Ga-Zn-O in the amorphous phase (Ga:Zn at. ratio 5:1), Zn atom (bonded to 4 O; to 5 O without the defect; 2.11 Å from the defect) at an O vacancy (charge +2; the missing O was bonded to 2 Ga and 1 Zn; nearest metals Zn at 2.1 Å, Ga at 2.4 Å, Ga at 2.6 Å, Ga at 2.9 Å and Ga at 3.2 Å) by LAK on r²SCAN geometries (remark: such values missed their lab check; a learned potential made the glass) => ⁶⁷Zn C_Q 25.9 MHz
hydroxylated monoclinic ZrO2(-111) with 4.5×10¹⁴ cm⁻² bridging OH groups, reaction O-H* + Ta(NtBu)(NEt2)3 → O-Ta(NtBu)(NEt2)2* + HNEt2 (first ligand exchange), periodic surface cell, 1.33 nm² by ωB97M-V//r²SCAN+rVV10 (remark: not checked against measurements) => energy of adsorption before reaction, with negative values for bound states -1.73 eV, energy change on going from the separated reactants to the separated products -2.34 eV, E(separated products, best site found) − E(separated reactants) -2.80 eV, E_rxn with the gaseous product still adsorbed, relative to the separated reactants -2.82 eV, ΔE_des of the gaseous product 0.48 eV
clean titanium (0001) surface, ordered monolayer of the phosphonic acid C8H19O3P (R-PO(OH)2 → RPO3H* + ½ H2, R = octyl), surface density 3.37 molecules per nm², 1 in each cell by r²SCAN+rVV10 on rev-vdW-DF2 geometries (remark: not checked against measurements; r2SCAN+rVV10's magnetism here may be an artefact) => work function of the surface without the monolayer 4.62 eV
gas-phase dissociation PtMe2(PMe3) → PtMe(PMe3) + CH3 by ωB97M-V//ωB97X-D3(BJ) (remark: not checked against measurements) => 0 K bond dissociation energy 2.32 eV
the reactant complex of the gas-phase abstraction MoH2(EtCp)2 + O → MoH(EtCp)2 + OH, triplet by PBE0-D3(BJ)//ωB97X-D3(BJ) (remark: not checked against measurements) => enthalpy at 298 K with respect to the infinitely separated reactants -128.8 kJ/mol
α-cristobalite SiO2(101) with 4.9 single silanols per nm², O atom (in C3H9O4Si; bonded to 2 O) of the adsorbed product of the step O-SiMe2(OMe)* + O3 → O-SiMe(OMe)(OOOMe)* (earlier: SiMe2(OMe)2 binds at O-H and loses OMe as MeOH), coverage 0.61 per nm² by PBEsol ΔSCF on r²SCAN+rVV10 geometries (remark: not checked against measurements; the product may have lower forms; less sure, as electrons probably drifted into a level that the hole pulls down) => ΔE_B(O 1s) vs. gaseous O3 (O bonded to 2 O) -6.37 eV
monoclinic hafnium oxide (#14), defect pair of an oxygen vacancy and tungsten substituting for hafnium, charge 0, spin 1, on the O site with 4 Hf at a mean 2.20 Å, about C1 symmetry, nucleus: O with 2 Hf at 2.04 to 2.10 Å and 1 W at 2.06 Å, 2.06 Å from the atom with the most spin by DD-PBE0 on HSE06 geometries => isotropic ¹⁷O HFCC 1.50 MHz, A_dip(¹⁷O) (A∥ = A_iso + 2A_dip) -3.30 MHz, nuclear quadrupole coupling constant of ¹⁷O -2.65 MHz, net spin within the atom's Voronoi cell 0.094 electrons
gaseous TaS2, name: tantalum disulfide by G0W0@ωB97X-D3(BJ)//ωB97X-D3(BJ) (remark: not checked against measurements) => E_B of occupied level 1 (numbered from the HOMO, degenerate levels grouped) 8.4 eV, E_B of occupied level 2 (numbered from the HOMO, degenerate levels grouped) 9.0 eV, E_B of occupied level 3 (numbered from the HOMO, degenerate levels grouped) 10.0 eV, E_B of occupied level 4 (numbered from the HOMO, degenerate levels grouped) 10.2 eV, E_B of occupied level 5 (numbered from the HOMO, degenerate levels grouped) 10.6 eV, E_B of occupied level 6 (numbered from the HOMO, degenerate levels grouped) 10.9 eV
Si(100)-2×1 surface with one OH and one H per dimer and all OH groups aligned on one side of the row, reaction O-H* + O-GaMe2* → (O)2GaMe* + CH4 (later ligand exchange; following O-H* + GaMe3 → O-GaMe2* + CH4; the grafted Ga is bonded to one O and one OH of the surface), slab area 1.18 nm² per cell by r²SCAN+rVV10 (remark: its k-points omit Γ, so the gap may be too wide) => energy of the slab's highest occupied state with respect to vacuum prior to reaction -4.84 eV, slab LUMO energy relative to vacuum before the reaction step -3.32 eV, top of the slab's occupied states referenced to vacuum after the step once any gaseous product has left -4.61 eV
substitutional Ga on the Si site near the interface of Si3N4 on the polar faces of Al0.25Ga0.75N, 1.7 Å inside a-Si3N4, from interface 1, the metal face (0001) of Al0.25Ga0.75N against Si3N4, at a 4-fold N-coordinated site by r2SCAN meta-GGA (remark: one site in one model; one charge is only metastable; the glass itself may hold the carrier; the same calculation in HSE06 missed its lab check) => Fermi level position above the Al0.25Ga0.75N VBM where the stable charge state changes between 0 and -1 0.48 eV
the transition state of the gas-phase protolysis AlFI2 + HI → AlI3 + HF, singlet path by ωB97X-D3(BJ) => Al-F distance (breaking bond) 1.78 Å, Al-F Mayer bond order (breaking bond) 0.75, H-I distance (breaking bond) 1.81 Å, H-I Mayer bond order (breaking bond) 0.62, length of the developing aluminum–iodine bond 2.67 Å, Mayer bond order of the forming Al-I bond 0.68
boron phosphide (#216), sheared along [11-2] on (111), cell otherwise free to relax by r2SCAN meta-GGA => length of the most stretched B–P bond at 38.5% shear strain 2.081 Å, length of the most stretched B–P bond at 42% shear strain 2.106 Å, length of the most stretched B–P bond at 45.5% shear strain 2.180 Å, length of the most stretched B–P bond at 46.4% shear strain 2.229 Å, length of the most stretched B–P bond at 47.2% shear strain 2.311 Å